Computed values

r2SCAN meta-GGA gives the (010) facet of monoclinic Zn4Ba3Ge2 (C2/m, no. 12) (4.4 Å film) a mean nearest-neighbour distance of 2.725 angstrom, a separation of the film's two opposite outermost atomic planes of 2.656 angstrom and a shortest interatomic contact of 2.370 angstrom.
HSE06+D3 gives an isolated sheet of monoclinic CdVI4 (C2/m, no. 12) (2 layers) a mean nearest-neighbour distance of 2.889 angstrom, a thickness t measured between outermost atomic centres of 10.32 angstrom and a mean interlayer d-spacing of 6.969 angstrom.
r2SCAN meta-GGA gives the (100) facet of tetragonal NiYSiN (P4/nmm, no. 129) (3.6 Å film) a mean nearest-neighbour distance of 2.002 angstrom, a separation of the film's two opposite outermost atomic planes of 2.285 angstrom and a shortest interatomic contact of 1.794 angstrom.
r2SCAN meta-GGA gives the (110) facet of cubic ZnAuGe (F-43m, no. 216) (10.7 Å film) a mean nearest-neighbour distance of 2.581 angstrom, a separation of the film's two opposite outermost atomic planes of 9.091 angstrom and a shortest interatomic contact of 2.523 angstrom.
r2SCAN meta-GGA gives the (010) surface of AgMnO4 (P21/c) (8.3 Å film) a mean nearest-neighbour distance of 1.710 angstrom, a separation of the film's two opposite outermost atomic planes of 7.462 angstrom and a shortest interatomic contact of 1.591 angstrom.
DFT (PBEsol) gives the (100) facet of tetragonal NiCo2Ta (I-4m2, no. 119) (3.6 Å film) a mean nearest-neighbour distance of 2.358 angstrom, a separation of the film's two opposite outermost atomic planes of 2.038 angstrom and a shortest interatomic contact of 2.333 angstrom.
r2SCAN meta-GGA gives the (110) facet of tetragonal Au4RhSc5 (P4/mmm, no. 123) (4.7 Å film) a mean nearest-neighbour distance of 2.707 angstrom, a separation of the film's two opposite outermost atomic planes of 2.467 angstrom and a shortest interatomic contact of 2.573 angstrom.
r2SCAN meta-GGA predicts that the (110) facet of tetragonal Al3CuNi4 (P4/mmm, no. 123) (6.1 Å film) has a mean nearest-neighbour distance of 2.397 angstrom, a separation of the film's two opposite outermost atomic planes of 4.288 angstrom and a shortest interatomic contact of 2.328 angstrom.
r2SCAN meta-GGA predicts that the (010) facet of orthorhombic AlAg2BaSe4 (I222, no. 23) (10.7 Å film) has a mean nearest-neighbour distance of 2.546 angstrom, a separation of the film's two opposite outermost atomic planes of 10.04 angstrom and a shortest interatomic contact of 2.370 angstrom.
r2SCAN meta-GGA predicts that the (100) surface of AlAsO4 (P21) (13.3 Å film) has a mean nearest-neighbour distance of 1.687 angstrom, a separation of the film's two opposite outermost atomic planes of 12.50 angstrom and a shortest interatomic contact of 1.658 angstrom.
r2SCAN meta-GGA gives the (010) facet of monoclinic AlIn2BSb4 (Cm, no. 8) (6.4 Å film) a mean nearest-neighbour distance of 2.511 angstrom, a separation of the film's two opposite outermost atomic planes of 5.257 angstrom and a shortest interatomic contact of 2.254 angstrom.
HSE06 hybrid DFT gives the (11-20) facet of trigonal Ca3N2 (P-3m1, no. 164) (9.6 Å film) a mean nearest-neighbour distance of 2.315 angstrom, a separation of the film's two opposite outermost atomic planes of 8.113 angstrom and a shortest interatomic contact of 2.255 angstrom.
r2SCAN meta-GGA predicts that the (001) facet of tetragonal YMg2 (I41/amd, no. 141) (13.8 Å film) has a mean nearest-neighbour distance of 3.175 angstrom, a separation of the film's two opposite outermost atomic planes of 11.40 angstrom and a shortest interatomic contact of 3.089 angstrom.
r2SCAN meta-GGA gives the (010) facet of monoclinic Ti2V2O7 (C2/m, no. 12) (4.3 Å film) a mean nearest-neighbour distance of 1.853 angstrom, a separation of the film's two opposite outermost atomic planes of 3.107 angstrom and a shortest interatomic contact of 1.799 angstrom.
HSE06 hybrid DFT predicts that the (100) facet of tetragonal ordered Ga0.2Al0.8P0.4As0.6 (I-4m2, no. 119) (4.0 Å film) has a mean nearest-neighbour distance of 2.340 angstrom, a separation of the film's two opposite outermost atomic planes of 3.363 angstrom and a shortest interatomic contact of 2.281 angstrom.
r2SCAN meta-GGA gives the (110) surface of MgZr4Rh5 (P4/mmm) (9.2 Å film) a mean nearest-neighbour distance of 2.691 angstrom, a separation of the film's two opposite outermost atomic planes of 7.123 angstrom and a shortest interatomic contact of 2.530 angstrom.
DFT (PBEsol) predicts that the (10-10) facet of trigonal Fe3La2 (P-3m1, no. 164) (3.5 Å film) has a mean nearest-neighbour distance of 2.385 angstrom, a separation of the film's two opposite outermost atomic planes of 2.511 angstrom and a shortest interatomic contact of 2.377 angstrom.
r2SCAN meta-GGA predicts that the (001) facet of tetragonal TcCsO4 (3.5 Å film) has a mean nearest-neighbour distance of 1.929 angstrom, a separation of the film's two opposite outermost atomic planes of 1.958 angstrom and a shortest interatomic contact of 1.711 angstrom.
r2SCAN meta-GGA predicts that the (100) facet of tetragonal GaCu2AsSe4 (I-42m, no. 121) (5.7 Å film) has a mean nearest-neighbour distance of 2.309 angstrom, a separation of the film's two opposite outermost atomic planes of 5.960 angstrom and a shortest interatomic contact of 2.279 angstrom.
r2SCAN meta-GGA gives the (100) facet of monoclinic Pt2IrLa3 (C2/m, no. 12) (20.6 Å film) a mean nearest-neighbour distance of 2.882 angstrom, a separation of the film's two opposite outermost atomic planes of 19.05 angstrom and a shortest interatomic contact of 2.820 angstrom.
r2SCAN meta-GGA predicts that the (110) surface of TiRu2Pt2Al3 (P4mm) (6.5 Å film) has a mean nearest-neighbour distance of 2.542 angstrom, a separation of the film's two opposite outermost atomic planes of 4.594 angstrom and a shortest interatomic contact of 2.448 angstrom.
DFT (PBEsol) gives the (11-20) facet of rhombohedral NdCsS2 (R-3m, no. 166) (6.3 Å film) a mean nearest-neighbour distance of 2.885 angstrom, a separation of the film's two opposite outermost atomic planes of 4.752 angstrom and a shortest interatomic contact of 2.644 angstrom.
r2SCAN meta-GGA gives the (001) facet of orthorhombic Al2Mo (Cmcm, no. 63) (9.2 Å film) a mean nearest-neighbour distance of 2.600 angstrom, a separation of the film's two opposite outermost atomic planes of 7.460 angstrom and a shortest interatomic contact of 2.578 angstrom.
r2SCAN meta-GGA gives the (100) facet of tetragonal Sc2YSb3 (I4/mmm, no. 139) (4.2 Å film) a mean nearest-neighbour distance of 2.861 angstrom, a separation of the film's two opposite outermost atomic planes of 2.623 angstrom and a shortest interatomic contact of 2.822 angstrom.
DFT (PBEsol) predicts that the (001) facet of monoclinic Ni6PdCo2 (C2/m, no. 12) (7.1 Å film) has a mean nearest-neighbour distance of 2.376 angstrom, a separation of the film's two opposite outermost atomic planes of 6.105 angstrom and a shortest interatomic contact of 2.326 angstrom.
r2SCAN meta-GGA predicts that the (100) facet of monoclinic Pd3Pt2Fe4 (C2/m, no. 12) (16.0 Å film) has a mean nearest-neighbour distance of 2.601 angstrom, a separation of the film's two opposite outermost atomic planes of 14.89 angstrom and a shortest interatomic contact of 2.518 angstrom.
r2SCAN meta-GGA gives the (110) facet of cubic MoVNb2 (Fm-3m, no. 225) (4.5 Å film) a mean nearest-neighbour distance of 2.598 angstrom, a separation of the film's two opposite outermost atomic planes of 2.179 angstrom and a shortest interatomic contact of 2.597 angstrom.
DFT (PBEsol) predicts that a (110)-oriented film of Co2TiSi (about 8 Å thick, with Ni for the outermost Co) has a mean nearest-neighbour distance of 2.409 angstrom, a thickness t measured between outermost atomic centres of 6.234 angstrom and a separation between a replacement atom and the closest atom in the rest of the thin film of 2.373 angstrom.
HSE06 hybrid DFT predicts that the (001) surface of CaGeO3 (C2/c) (8.0 Å film) has a mean nearest-neighbour distance of 1.842 angstrom, a separation of the film's two opposite outermost atomic planes of 6.938 angstrom and a shortest interatomic contact of 1.687 angstrom.
r2SCAN meta-GGA gives the (100) facet of tetragonal Ni2PtRu (I-4m2, no. 119) (3.6 Å film) a mean nearest-neighbour distance of 2.469 angstrom, a separation of the film's two opposite outermost atomic planes of 2.077 angstrom and a shortest interatomic contact of 2.445 angstrom.
DFT (PBEsol) gives the (100) facet of orthorhombic AlMn5 (Cmmm, no. 65) (3.9 Å film) (remark: doubtful) a mean nearest-neighbour distance of 2.335 angstrom, a separation of the film's two opposite outermost atomic planes of 2.413 angstrom and a shortest interatomic contact of 2.211 angstrom.
HSE06 hybrid DFT gives the (010) facet of monoclinic ordered Cd0.8Zn0.2Se0.2Te0.8 (Cm, no. 8) (6.7 Å film) a mean nearest-neighbour distance of 2.662 angstrom, a separation of the film's two opposite outermost atomic planes of 5.014 angstrom and a shortest interatomic contact of 2.402 angstrom.